Simulation summary

HgSnSe in Cmme, orthorhombic, biaxially strained by +1% in the (001) plane / r2SCAN+rVV10 (remark: without LO-TO splitting) / top zone-centre optical mode 150 cm⁻¹
Ba2Ga3Si in P6/mmm, -3% biaxial strain in the (11-20) plane, other dimensions held / PET-OMat-S (machine-learned potential) (remark: without LO-TO splitting) / top zone-centre optical mode 318 cm⁻¹
MgNbIrNi in F-43m, cubic / DFT-PBEsol (remark: without LO-TO splitting) / top zone-centre optical mode 323 cm⁻¹
GaAl4N3As2 in R3m / DFT-r2SCAN (remark: without LO-TO splitting) / top zone-centre optical mode 793 cm⁻¹
Cd3Zn2STe4 in Cm, monoclinic / DFT-HSE06 (remark: without LO-TO splitting) / top zone-centre optical mode 280 cm⁻¹
Rb2SrCdCl6 in Fm-3m / DFT-PBEsol (remark: without LO-TO splitting) / top zone-centre optical mode 289 cm⁻¹
Cs2CaCl4 in I4/mmm / r2SCAN+D4 (remark: without LO-TO splitting) / top zone-centre optical mode 289 cm⁻¹
SrMgS2O8 in R-3 / DFT-PBEsol (remark: without LO-TO splitting) / top zone-centre optical mode 1152 cm⁻¹